With DFT (LDA), we obtain for HfZr2Ru3 (space group P4/mmm, tetragonal) a density of states N(E) averaged over approximately E_F ± 0.4 eV of 0.372 states/eV per atom.
Calculations on Au3Sn6BiSb2 (space group C2/m, monoclinic) (+1.5% uniaxial strain along [001]) with optB86b-vdW yield a density of states N(E) averaged over approximately E_F ± 0.4 eV of 0.481 states/eV per atom.
Calculations on Hf5FeS6 (space group P-31m, trigonal) with optPBE-vdW (remark: not the ground state) yield a density of states N(E) averaged over approximately E_F ± 0.4 eV of 0.540 states/eV per atom, a spin polarization ratio near the Fermi energy of 4.36 % and a maximum atom-resolved spin moment of 2.794 Bohr magnetons.
Calculations on FeBe3 (space group P4/mmm) (-0.8% uniaxial strain along [110]) with r²SCAN+SOC (remark: not the ground state) yield a density of states N(E) averaged over approximately E_F ± 0.4 eV of 0.411 states/eV per atom, a maximum atom-resolved spin moment of 1.575 Bohr magnetons and a maximum absolute site-resolved orbital moment m_orb of 0.025 Bohr magnetons.
Calculations on Zr3N (space group P6322, hexagonal) with HSE12s yield a density of states N(E) averaged over approximately E_F ± 0.4 eV of 0.433 states/eV per atom.
Calculations on Ti6AlGaC2 (space group Fm-3m) with DFT-r2SCAN yield a density of states N(E) averaged over approximately E_F ± 0.4 eV of 0.636 states/eV per atom, a Voigt–Reuss–Hill shear modulus of 106.1 GPa, an aggregate Young's modulus Y (VRH) of 261.5 GPa, a maximum zone-centre vibrational frequency of the computational cell of 699.5 cm-1, an alloy formation enthalpy from the Pm-3m parent compounds Ti3AlC and Ti3GaC of 0.499 meV atom⁻¹ and a Poisson's ratio ν_H in the Hill approximation of 0.232.
Calculations on HfNb3Mo2N6 (space group P3m1, trigonal) with DFT (LDA) yield a density of states N(E) averaged over approximately E_F ± 0.4 eV of 0.395 states/eV per atom.
With r²SCAN+SOC, we obtain for Mg3Y6Al2In (space group Immm) (+4.5% shear strain between [010] and [001]) a density of states N(E) averaged over approximately E_F ± 0.4 eV of 0.581 states/eV per atom.
Calculations on TiW2N3 (space group P63mc, hexagonal) (on the lattice of TiNb2N3) with DFT-r2SCAN yield a density of states N(E) averaged over approximately E_F ± 0.4 eV of 0.501 states/eV per atom.
With SCAN+rVV10, we obtain for YCo2Ni2Sn (space group Cmmm, orthorhombic) a density of states N(E) averaged over approximately E_F ± 0.4 eV of 0.710 states/eV per atom, a spin polarization ratio near the Fermi energy of -16.92 % and a maximum atom-resolved spin moment of 1.748 Bohr magnetons.
Calculations on LiMgLaPd2 (space group F222, orthorhombic) with HSE03 yield a density of states N(E) averaged over approximately E_F ± 0.4 eV of 0.411 states/eV per atom and a maximum zone-centre vibrational frequency of the computational cell of 374.9 cm-1.
Calculations on Ti2Nb2Ru (space group R-3m, rhombohedral) with SCAN yield a density of states N(E) averaged over approximately E_F ± 0.4 eV of 1.036 states/eV per atom.
With DFT (LDA), we obtain for NiSn2 (space group I4/mcm, tetragonal) a density of states N(E) averaged over approximately E_F ± 0.4 eV of 0.441 states/eV per atom.
With DFT-HSE06, we obtain for BaTeSe2 (space group P4mm, tetragonal) a density of states N(E) averaged over approximately E_F ± 0.4 eV of 0.124 states/eV per atom.
With DFT-HSE06, we obtain for ThSiSe (space group I4/mmm, tetragonal) a density of states N(E) averaged over approximately E_F ± 0.4 eV of 0.126 states/eV per atom.
With AM05, we obtain for Ta3C2 (space group P4/mbm, tetragonal) a density of states N(E) averaged over approximately E_F ± 0.4 eV of 0.402 states/eV per atom.